We ran HISS on Si on Hf's site in monoclinic HfO2 in P21/c (net spin 0 μB at charge 0 and 1 μB at charge -1, in a metastable form at charge 0) (remark: such values missed their lab check) and found that its vertical photoionization energy (electron release from charge -1) is 3.57 eV.